Calculated properties

CdRuP₂ (cadmium ruthenium phosphide) (R3m) by PET-MAD-S 1.6 (machine-learned potential) -> volume 20.6 Å³ per atom
IrNi₃Si₄ (iridium nickel silicide) (Cc), under uniaxial strain of +0.8% in the [001] direction by GFN1-xTB (tight binding) -> volume 14.3 Å³ per atom
ordered Hg₀.₅Zn₀.₅S (P3m1) by rSCAN -> mean electron effective mass 0.11 electron masses
NaBr₂F (P4/mmm), at a pressure of 0.5 GPa by DFT-PBE -> calculated smallest direct gap 0.694 eV
LaYIn₂O₆ (lanthanum yttrium indium oxide) (P4/mmm) by SevenNet-0 (machine-learned potential) -> formation energy -2.09 eV per atom
ordered Hf₀.₂₅Zr₀.₇₅S₂ (P4̄m2) by SevenNet-0 (machine-learned potential) -> lowest optical phonon at the zone centre (negative if imaginary) 26.22 cm⁻¹
rock-salt InN (Fm-3m) by DFT-r2SCAN -> Poisson's ratio (Hill average) 0.258, longitudinal speed of sound in a polycrystal 6.236 km/s, transverse speed of sound in a polycrystal 3.559 km/s, elastic Debye temperature 505.1 K [expt.: InN (P63mc): Debye temperature 660 K (298 K)]
ordered FeHg₀.₅Cd₀.₅ (Fm3̄m) by revTPSS (remark: not the ground state) -> net magnetic moment 0.00 μB per atom